First-principles data

Compound & Space group & Case & Theory & Remark & Result \\
\hline
Pd$_3$S$_2$(10-11) slab & R32 & 8.7-Å-thick slab & GGA-PBEsol & - & surface formation energy 0.67 J/m² \\
VNbO$_4$ & Pmma & - & r²SCAN+D3(BJ) & - & mean atomic volume 17.8 Å^3/atom \\
NiAuTe$_4$ & P2/m & - & PBEsol+DMFT & - & largest lasting magnetic moment of any d shell in the paramagnetic regime 0.162 Bohr magnetons; largest instantaneous d-shell magnetic moment 1.032 Bohr magnetons; ratio of the quasiparticle effective mass to the band mass 1.167 \\
NiAs-type PtSn & P6$_3$/mmc & silicon atom occupying a tin lattice site, sublattice concentration 1/24 & HSE & - & substitution energy 0.36 eV \\
Zr3PdAl3Ge2 & P31m & Si substituting for Ge, 1 in 6 & HSE & doubtful: it includes the strain energy of another functional's geometry & substitution energy -0.19 eV \\
Ti$_4$Co$_5$Ir$_3$ & Pm & - & MACE-MPA-0 (machine-learned potential) & doubtful: it relaxed to a cell whose proportions differ from the given one's by over 8% & incompressibility 204 GPa \\
SrRuNiSi$_2$ & I-4m2 & - & r²SCAN & - & mean atomic volume 17.5 Å^3/atom \\
Ag$_9$Cu$_3$Sn$_4$ & Pm & neutral silver vacancy defect (site 2 of 9), supercell of 32 atoms & HSE & doubtful: the k-mesh, or the interpolation on it, may be too coarse & DOS within ~0.4 eV of E$_F$ 0.258 states/eV per atom \\
ScPtGe(001) slab & Pnma & 3.7-Å-thick slab & PET-OMat-S (machine-learned potential) & - & surface formation energy 1.32 J/m² \\
NbAlC & P4/nmm & neutral carbon vacancy defect, 48-atom simulation cell, with respect to the elemental phases & PET-OMAD-S (machine-learned potential) & - & formation enthalpy 0.47 eV \\
Hg$_2$SeTe(110) slab & I-42d & 9.0-Å-thick slab & GGA-PBEsol & - & conduction band minimum below the vacuum level 4.49 eV \\
SrAgAl6 & P4/mmm & - & rMS-RPBEl & - & DOS within ~0.4 eV of E$_F$ 0.276 states/eV per atom \\